At the level of a mean-field microkinetic model on optB88-vdW//rev-vdW-DF2 (worse than guessing on published processes), thermal ALD of W on W(110) using WOF$_4$ and CH$_3$OH (doses: 10 Pa for 2 s then 100 Pa for 10 s, with 5 s purges) (remark: this model missed its lab check; saturation is unsure, as dense layers rebuild the surface; no growth of W; that may be false, as this functional puts deposition too far uphill) shows a net W gain per ALD cycle at a substrate temperature of 400 °C of 0.011 atoms/nm².